hexagonal HfS2 (space group P63/mmc, No. 194), electron carriers by HSE06 with spin–orbit coupling -> Seebeck coefficient at 600 K and a carrier concentration of 1e+18 cm⁻³ -636 uV/K, Seebeck coefficient at 600 K and a carrier concentration of 1e+19 cm⁻³ -438 uV/K, Seebeck coefficient at 600 K and a carrier concentration of 1e+20 cm⁻³ -246 uV/K, Seebeck coefficient at 600 K and a carrier concentration of 1e+21 cm⁻³ -92 uV/K
monoclinic Sr3Be2O5 (space group P21/c, No. 14), electron carriers by r2SCAN with spin–orbit coupling -> Seebeck coefficient at 600 K and a carrier concentration of 1e+18 cm⁻³ -483 uV/K, Seebeck coefficient at 600 K and a carrier concentration of 1e+19 cm⁻³ -288 uV/K, Seebeck coefficient at 600 K and a carrier concentration of 1e+20 cm⁻³ -117 uV/K
monoclinic BaAg2SnSe2S2 (space group C2, No. 5), electron carriers by HSE06 with spin–orbit coupling -> Seebeck coefficient at 600 K and a carrier concentration of 1e+18 cm⁻³ -428 uV/K, Seebeck coefficient at 600 K and a carrier concentration of 1e+19 cm⁻³ -236 uV/K, Seebeck coefficient at 600 K and a carrier concentration of 1e+20 cm⁻³ -85 uV/K
CsAs4F13 (space group I-4), electrons by r2SCAN with spin–orbit coupling -> Seebeck coefficient at 600 K and a carrier concentration of 1e+18 cm⁻³ -706 uV/K, Seebeck coefficient at 600 K and a carrier concentration of 1e+19 cm⁻³ -508 uV/K, Seebeck coefficient at 600 K and a carrier concentration of 1e+20 cm⁻³ -310 uV/K, Seebeck coefficient at 600 K and a carrier concentration of 1e+21 cm⁻³ -109 uV/K
monoclinic GaAl7N8 (space group Cm, No. 8), electron carriers by HSE06 with spin–orbit coupling -> Seebeck coefficient at 600 K and a carrier concentration of 1e+18 cm⁻³ -428 uV/K, Seebeck coefficient at 600 K and a carrier concentration of 1e+19 cm⁻³ -236 uV/K, Seebeck coefficient at 600 K and a carrier concentration of 1e+20 cm⁻³ -83 uV/K
tetragonal NaHF2 (space group I4/mcm, No. 140), positive charge carriers (holes) by r2SCAN with spin–orbit coupling -> Seebeck coefficient at 600 K and a carrier concentration of 1e+18 cm⁻³ 911 uV/K, Seebeck coefficient at 600 K and a carrier concentration of 1e+19 cm⁻³ 712 uV/K, Seebeck coefficient at 600 K and a carrier concentration of 1e+20 cm⁻³ 514 uV/K, Seebeck coefficient at 600 K and a carrier concentration of 1e+21 cm⁻³ 317 uV/K
monoclinic Y2ScAlO6 (space group P21/c, No. 14), positive charge carriers (holes) by r2SCAN with spin–orbit coupling -> Seebeck coefficient at 600 K and a carrier concentration of 1e+18 cm⁻³ 758 uV/K, Seebeck coefficient at 600 K and a carrier concentration of 1e+19 cm⁻³ 560 uV/K, Seebeck coefficient at 600 K and a carrier concentration of 1e+20 cm⁻³ 366 uV/K, Seebeck coefficient at 600 K and a carrier concentration of 1e+21 cm⁻³ 196 uV/K
trigonal ZrSn2O6 (space group P-31m, No. 162), electron carriers by r2SCAN with spin–orbit coupling -> Seebeck coefficient at 600 K and a carrier concentration of 1e+18 cm⁻³ -487 uV/K, Seebeck coefficient at 600 K and a carrier concentration of 1e+19 cm⁻³ -295 uV/K, Seebeck coefficient at 600 K and a carrier concentration of 1e+20 cm⁻³ -155 uV/K, Seebeck coefficient at 600 K and a carrier concentration of 1e+21 cm⁻³ -125 uV/K
triclinic Li3VO4·8H2O (space group P1, No. 1), electron carriers by r2SCAN with spin–orbit coupling (remark: The electrons are so heavy that they may hop rather than move in bands, which the calculation assumes) -> Seebeck coefficient at 600 K and a carrier concentration of 1e+18 cm⁻³ -826 uV/K, Seebeck coefficient at 600 K and a carrier concentration of 1e+19 cm⁻³ -627 uV/K, Seebeck coefficient at 600 K and a carrier concentration of 1e+20 cm⁻³ -429 uV/K, Seebeck coefficient at 600 K and a carrier concentration of 1e+21 cm⁻³ -226 uV/K
chalcopyrite MgSnAs2 (space group I-42d), holes by HSE06 with spin–orbit coupling -> Seebeck coefficient at 600 K and a carrier concentration of 1e+18 cm⁻³ 580 uV/K, Seebeck coefficient at 600 K and a carrier concentration of 1e+19 cm⁻³ 385 uV/K, Seebeck coefficient at 600 K and a carrier concentration of 1e+20 cm⁻³ 208 uV/K, Seebeck coefficient at 600 K and a carrier concentration of 1e+21 cm⁻³ 86 uV/K
SrZrN2 (space group R-3m), electrons by r2SCAN with spin–orbit coupling (remark: The undoped crystal's own electrons and holes change the coefficient by 10 μV/K or more up to 10¹⁸ per cm³ at 600 K and up to 10¹⁹ at 900 K, and the second set's often at heavier doping and lower temperature too. Those values hang on the gap, and on giving electrons and holes the same relaxation time. r2SCAN usually makes a gap too narrow. HSE06 gives these bands a gap of 1.15 eV) -> Seebeck coefficient at 600 K and a carrier concentration of 1e+18 cm⁻³ -538 uV/K, Seebeck coefficient at 600 K and a carrier concentration of 1e+19 cm⁻³ -356 uV/K, Seebeck coefficient at 600 K and a carrier concentration of 1e+20 cm⁻³ -172 uV/K, Seebeck coefficient at 600 K and a carrier concentration of 1e+21 cm⁻³ -52 uV/K
monoclinic PtGeSeS2 (space group C2/m, No. 12), positive charge carriers (holes) by r2SCAN with spin–orbit coupling (remark: The undoped crystal's own electrons and holes change the coefficient by 10 μV/K or more up to 10¹⁸ per cm³ at 900 K, and the second set's often at heavier doping and lower temperature too. Those values hang on the gap, and on giving electrons and holes the same relaxation time. r2SCAN usually makes a gap too narrow. HSE06 gives these bands a gap of 1.72 eV) -> Seebeck coefficient at 600 K and a carrier concentration of 1e+18 cm⁻³ 584 uV/K, Seebeck coefficient at 600 K and a carrier concentration of 1e+19 cm⁻³ 387 uV/K, Seebeck coefficient at 600 K and a carrier concentration of 1e+20 cm⁻³ 199 uV/K, Seebeck coefficient at 600 K and a carrier concentration of 1e+21 cm⁻³ 72 uV/K
monoclinic Ag2Ga2GeO6 (space group C2/m, No. 12), electron carriers by r2SCAN with spin–orbit coupling -> Seebeck coefficient at 600 K and a carrier concentration of 1e+18 cm⁻³ -471 uV/K, Seebeck coefficient at 600 K and a carrier concentration of 1e+19 cm⁻³ -277 uV/K, Seebeck coefficient at 600 K and a carrier concentration of 1e+20 cm⁻³ -109 uV/K
barytocalcite BaCa(CO3)2, electron carriers by HSE06 with spin–orbit coupling -> Seebeck coefficient at 600 K and a carrier concentration of 1e+18 cm⁻³ -709 uV/K, Seebeck coefficient at 600 K and a carrier concentration of 1e+19 cm⁻³ -511 uV/K, Seebeck coefficient at 600 K and a carrier concentration of 1e+20 cm⁻³ -314 uV/K, Seebeck coefficient at 600 K and a carrier concentration of 1e+21 cm⁻³ -127 uV/K
γ-Li2BeSiO4, electron carriers by HSE06 with spin–orbit coupling -> Seebeck coefficient at 600 K and a carrier concentration of 1e+18 cm⁻³ -511 uV/K, Seebeck coefficient at 600 K and a carrier concentration of 1e+19 cm⁻³ -315 uV/K, Seebeck coefficient at 600 K and a carrier concentration of 1e+20 cm⁻³ -137 uV/K
K2LiAlH6 (space group R-3m), holes by r2SCAN with spin–orbit coupling -> Seebeck coefficient at 600 K and a carrier concentration of 1e+18 cm⁻³ 671 uV/K, Seebeck coefficient at 600 K and a carrier concentration of 1e+19 cm⁻³ 473 uV/K, Seebeck coefficient at 600 K and a carrier concentration of 1e+20 cm⁻³ 279 uV/K, Seebeck coefficient at 600 K and a carrier concentration of 1e+21 cm⁻³ 113 uV/K